Computed values

harmonic transition-state theory on RPBE//rev-vdW-DF2 predicts that the reaction AlH(CH3)2Cl* → AlH(CH3)Cl* + CH3* on Al-terminated RuAl(100) (remark: a lower path, on which other bonds change too, may exist) has a log₁₀ of the forward rate constant kf (s⁻¹) at 200 °C of 2.3, a log₁₀ of the forward rate constant kf (s⁻¹) at 300 °C of 4.5, a log₁₀ of the forward rate constant kf (s⁻¹) at 400 °C of 6.0 and a log10(k_rev/s⁻¹) at 300 °C, per site at unit coverages of 1.2. harmonic transition-state theory on rev-vdW-DF2 predicts that the reaction CHCO* + O* → CCO* + OH* on the Cu(111) surface (remark: this method missed its lab check on barriers) has a log10 of the forward rate constant in site⁻¹ s⁻¹ at 200 °C and unit coverages of 8.5, a log10 of the forward rate constant in site⁻¹ s⁻¹ at 300 °C and unit coverages of 9.3, a log10 of the forward rate constant in site⁻¹ s⁻¹ at 400 °C and unit coverages of 9.8 and a log10(k_rev/s⁻¹) at 300 °C, per site at unit coverages of 4.3. harmonic transition-state theory on RPBE//rev-vdW-DF2 gives the elementary step SiH₂Cl₂* → SiH₂Cl* + Cl* on NiSi(111) (Ni/Si termination, Si precoverage 2.6 nm⁻²) (cell cross-section 1.16 nm^2) (remark: the reactant is unbound in this method, so this means little) a log₁₀ of the forward rate constant kf (s⁻¹) at 200 °C of 2.0, a log₁₀ of the forward rate constant kf (s⁻¹) at 300 °C of 3.8 and a log₁₀ of the forward rate constant kf (s⁻¹) at 400 °C of 5.0. harmonic transition-state theory on RPBE//rev-vdW-DF2 gives the reaction CH₂C(CH)O* + O* → CH₂C(C)O* + OH* on the Ru(101̄1) surface a log10 of the forward rate constant in site⁻¹ s⁻¹ at 200 °C and unit coverages of -0.9, a log10 of the forward rate constant in site⁻¹ s⁻¹ at 300 °C and unit coverages of 1.5, a log10 of the forward rate constant in site⁻¹ s⁻¹ at 400 °C and unit coverages of 3.3 and a log10(k_rev/s⁻¹) at 300 °C, per site at unit coverages of 3.0. harmonic transition-state theory on optB88-vdW//rev-vdW-DF2 predicts that BHCl₂(a) → BHCl(a) + Cl(a) on the Mo(321) facet (remark: the same calculation in rev-vdW-DF2 missed its lab check on barriers) has a log₁₀ of the forward rate constant kf (s⁻¹) at 200 °C of 12.5, a log₁₀ of the forward rate constant kf (s⁻¹) at 300 °C of 12.6, a log₁₀ of the forward rate constant kf (s⁻¹) at 400 °C of 12.6, a log10(k_rev/s⁻¹) at 300 °C, per site at unit coverages of 0.2 and a log10 of the reaction probability per gas-surface collision at 300 °C of 0.0. harmonic transition-state theory on r2SCAN+rVV10//rev-vdW-DF2 gives the reaction Ti(N(CH3)2)2(C2H5)Cl* → Ti(N(CH3)2)2(C2H4)Cl* + H* on Al-terminated Al3Ti(110) (remark: the same calculation in rev-vdW-DF2 missed its lab check on barriers; further bonds break past the saddle) a log₁₀ of the forward rate constant kf (s⁻¹) at 200 °C of 7.6, a log₁₀ of the forward rate constant kf (s⁻¹) at 300 °C of 8.5, a log₁₀ of the forward rate constant kf (s⁻¹) at 400 °C of 9.1 and a log10(k_rev/s⁻¹) at 300 °C, per site at unit coverages of 11.9. harmonic transition-state theory on r2SCAN+rVV10//rev-vdW-DF2 gives the reaction CH3C(C)CH* → CH3CCH* + C* on Al/Ni-terminated NiAl(110) (remark: the same calculation in rev-vdW-DF2 missed its lab check on barriers) a log₁₀ of the forward rate constant kf (s⁻¹) at 200 °C of 3.9, a log₁₀ of the forward rate constant kf (s⁻¹) at 300 °C of 5.5, a log₁₀ of the forward rate constant kf (s⁻¹) at 400 °C of 6.7 and a log10(k_rev/s⁻¹) at 300 °C, per site at unit coverages of 3.9. harmonic transition-state theory on RPBE//rev-vdW-DF2 gives the reaction AlF2I* → AlFI* + F* on Al/Rh-terminated RhAl(110) (remark: a pose with a barely broken bond is lower) a log₁₀ of the forward rate constant kf (s⁻¹) at 200 °C of 7.3, a log₁₀ of the forward rate constant kf (s⁻¹) at 300 °C of 8.4, a log₁₀ of the forward rate constant kf (s⁻¹) at 400 °C of 9.1 and a log10(k_rev/s⁻¹) at 300 °C, per site at unit coverages of 10.0. harmonic transition-state theory on rev-vdW-DF2 gives H atom transfer from adsorbed CHOH to the Si-terminated Mo₃Si(110) surface, leaving HCO* (remark: this method missed its lab check on barriers) a log₁₀ of the forward rate constant kf (s⁻¹) at 200 °C of 8.0, a log₁₀ of the forward rate constant kf (s⁻¹) at 300 °C of 8.9, a log₁₀ of the forward rate constant kf (s⁻¹) at 400 °C of 9.6 and a log10(k_rev/s⁻¹) at 300 °C, per site at unit coverages of 7.3. harmonic transition-state theory on optB88-vdW//rev-vdW-DF2 predicts that the reaction CH3CH2CH2CH* → CH3CH2CH2C* + H* on W(110) (remark: the same calculation in rev-vdW-DF2 missed its lab check on barriers) has a log₁₀ of the forward rate constant kf (s⁻¹) at 200 °C of 11.6, a log₁₀ of the forward rate constant kf (s⁻¹) at 300 °C of 12.0, a log₁₀ of the forward rate constant kf (s⁻¹) at 400 °C of 12.3 and a log10(k_rev/s⁻¹) at 300 °C, per site at unit coverages of 3.7. harmonic transition-state theory on optB88-vdW//rev-vdW-DF2 gives the reaction H2* + Cl* → HCl* + H* on Ir(111) (remark: the same calculation in rev-vdW-DF2 missed its lab check on barriers; only an estimate, as no saddle converged) a log10 of the forward rate constant in site⁻¹ s⁻¹ at 200 °C and unit coverages of 7.0, a log10 of the forward rate constant in site⁻¹ s⁻¹ at 300 °C and unit coverages of 7.5, a log10 of the forward rate constant in site⁻¹ s⁻¹ at 400 °C and unit coverages of 7.8 and a log10(k_rev/s⁻¹) at 300 °C, per site at unit coverages of 11.4. harmonic transition-state theory on r2SCAN+rVV10//rev-vdW-DF2 predicts that the reaction Rh(cod)(Cp)* → Rh(cyclo[CH2CH2CHCHCH2CHCHCH])(Cp)* + H* on Rh(111) precovered with 5.1 H per nm² (1.57 nm² cell, cod: 1,5-cyclooctadiene) (remark: the same calculation in rev-vdW-DF2 missed its lab check on clean surfaces' barriers; the slab's lower magnetic state isn't used; may be too fast, as any rise to the separated fragments isn't counted) has a log₁₀ of the forward rate constant kf (s⁻¹) at 200 °C of 5.6, a log₁₀ of the forward rate constant kf (s⁻¹) at 300 °C of 7.0 and a log₁₀ of the forward rate constant kf (s⁻¹) at 400 °C of 8.0. harmonic transition-state theory on RPBE//rev-vdW-DF2 gives the reaction H2O* → OH* + H* on Si-terminated NiSi2(111) a log₁₀ of the forward rate constant kf (s⁻¹) at 200 °C of 7.5, a log₁₀ of the forward rate constant kf (s⁻¹) at 300 °C of 8.3, a log₁₀ of the forward rate constant kf (s⁻¹) at 400 °C of 8.9, a log10(k_rev/s⁻¹) at 300 °C, per site at unit coverages of -2.0 and a log10 of the reaction probability per gas-surface collision at 300 °C of -7.5. harmonic transition-state theory on r2SCAN+rVV10//rev-vdW-DF2 gives the reaction Ir(CH3C(O)CHC(CH2)O)(acac)* → Ir(acac)* + CH3C(O)CHC(CH2)O* on Al/Ir-terminated IrAl(110) (acac: acetylacetonate) (remark: the same calculation in rev-vdW-DF2 missed its lab check on barriers; the barrier may be far too high, as the path may not begin at the reactant's lowest pose; DFT didn't follow the whole path) a log₁₀ of the forward rate constant kf (s⁻¹) at 200 °C of -4.9, a log₁₀ of the forward rate constant kf (s⁻¹) at 300 °C of -1.8, a log₁₀ of the forward rate constant kf (s⁻¹) at 400 °C of 0.4 and a log10(k_rev/s⁻¹) at 300 °C, per site at unit coverages of -3.6. harmonic transition-state theory on RPBE//rev-vdW-DF2 gives Al(CH₃)₃Br* → Al(CH₃)₃* + Br* on Al/Sc-terminated Al₃Sc(111) (remark: an adsorbate has partly split) a log₁₀ of the forward rate constant kf (s⁻¹) at 200 °C of 11.3, a log₁₀ of the forward rate constant kf (s⁻¹) at 300 °C of 11.5 and a log₁₀ of the forward rate constant kf (s⁻¹) at 400 °C of 11.6. harmonic transition-state theory on rev-vdW-DF2 predicts that MoH* + H* → Mo* + H₂* on tetragonal MoSi₂ (112), Si-terminated surface (remark: this method missed its lab check on barriers; probably too high; only an estimate, as no saddle converged) has a log10 of the forward rate constant in site⁻¹ s⁻¹ at 200 °C and unit coverages of 5.9, a log10 of the forward rate constant in site⁻¹ s⁻¹ at 300 °C and unit coverages of 7.7, a log10 of the forward rate constant in site⁻¹ s⁻¹ at 400 °C and unit coverages of 9.0 and a log10(k_rev/s⁻¹) at 300 °C, per site at unit coverages of 12.0. harmonic transition-state theory on optB88-vdW//rev-vdW-DF2 gives the splitting of surface-bound CHNH₂ into surface-bound CHNH and one hydrogen adatom on the silicon/titanium-terminated (131) face of C54 TiSi₂ (a-axis shortest, c-axis longest) (remark: the same calculation in rev-vdW-DF2 missed its lab check on barriers) a log₁₀ of the forward rate constant kf (s⁻¹) at 200 °C of 3.5, a log₁₀ of the forward rate constant kf (s⁻¹) at 300 °C of 5.1, a log₁₀ of the forward rate constant kf (s⁻¹) at 400 °C of 6.3 and a log10(k_rev/s⁻¹) at 300 °C, per site at unit coverages of 3.6. harmonic transition-state theory on rev-vdW-DF2 predicts that the cleavage of cyclo[CH(SiCl₃)CHCHCHCH]* to C5H5* and SiCl₃* over Si-terminated RhSi(011) (MnP-type cell with b < a < c) (remark: this method missed its lab check on barriers) has a log₁₀ of the forward rate constant kf (s⁻¹) at 200 °C of -2.2, a log₁₀ of the forward rate constant kf (s⁻¹) at 300 °C of 0.8, a log₁₀ of the forward rate constant kf (s⁻¹) at 400 °C of 2.9, a log10(k_rev/s⁻¹) at 300 °C, per site at unit coverages of -3.8 and a log10 of the reaction probability per gas-surface collision at 300 °C of -3.8. harmonic transition-state theory on RPBE//rev-vdW-DF2 gives F atom transfer from adsorbed SiCl₂F to the Si-terminated NbSi₂(101̄2) surface, leaving SiCl₂* (remark: the saddle has no imaginary mode on a rigid slab) a log₁₀ of the forward rate constant kf (s⁻¹) at 200 °C of 11.1, a log₁₀ of the forward rate constant kf (s⁻¹) at 300 °C of 11.4, a log₁₀ of the forward rate constant kf (s⁻¹) at 400 °C of 11.5 and a log10(k_rev/s⁻¹) at 300 °C, per site at unit coverages of 11.8. harmonic transition-state theory on optB88-vdW//rev-vdW-DF2 predicts that the reaction AlH₃(a) → AlH₂(a) + H(a) on Al-terminated γ-TiAl(110) (remark: the same calculation in rev-vdW-DF2 missed its lab check on barriers) has a log₁₀ of the forward rate constant kf (s⁻¹) at 200 °C of 12.4, a log₁₀ of the forward rate constant kf (s⁻¹) at 300 °C of 12.4, a log₁₀ of the forward rate constant kf (s⁻¹) at 400 °C of 12.5, a log10(k_rev/s⁻¹) at 300 °C, per site at unit coverages of 9.0 and a log10 of the reaction probability per gas-surface collision at 300 °C of 0.0. harmonic transition-state theory on rev-vdW-DF2 predicts that the reaction dmap* → CH3N(CH3)CH2C(CH3)O* + H* on Al-terminated θ-CuAl2(001) (dmap: 1-dimethylamino-2-propoxide) (remark: this method missed its lab check on barriers; the saddle has no imaginary mode on a rigid slab) has a log₁₀ of the forward rate constant kf (s⁻¹) at 200 °C of -4.1, a log₁₀ of the forward rate constant kf (s⁻¹) at 300 °C of -1.1, a log₁₀ of the forward rate constant kf (s⁻¹) at 400 °C of 1.0 and a log10(k_rev/s⁻¹) at 300 °C, per site at unit coverages of 0.7. harmonic transition-state theory on optB88-vdW//rev-vdW-DF2 predicts that SiIOC(CH₃)(CHC(CH₃)(O))* → SiOC(CH₃)(CHC(CH₃)(O))* + I* on Si-terminated CoSi₂(111) (remark: the same calculation in rev-vdW-DF2 missed its lab check on barriers) has a log₁₀ of the forward rate constant kf (s⁻¹) at 200 °C of 6.6, a log₁₀ of the forward rate constant kf (s⁻¹) at 300 °C of 7.7, a log₁₀ of the forward rate constant kf (s⁻¹) at 400 °C of 8.4 and a log10(k_rev/s⁻¹) at 300 °C, per site at unit coverages of 7.3. harmonic transition-state theory on RPBE//rev-vdW-DF2 predicts that CH₂CHCH* → CH₂CHC* + H* on Co/Si-terminated CoSi(100) has a log₁₀ of the forward rate constant kf (s⁻¹) at 200 °C of 2.9, a log₁₀ of the forward rate constant kf (s⁻¹) at 300 °C of 4.7, a log₁₀ of the forward rate constant kf (s⁻¹) at 400 °C of 6.0 and a log10(k_rev/s⁻¹) at 300 °C, per site at unit coverages of 8.8.